First-principles data

crystal & symmetry & method & remark & result \\
\hline
InScO3 & R3c, No. 161 & PBEsol & - & average electron effective mass 0.39 mₑ \\
RhCu & P-6m2, No. 187 & PBE & doubtful & total magnetic moment per atom 0.0 μB per atom \\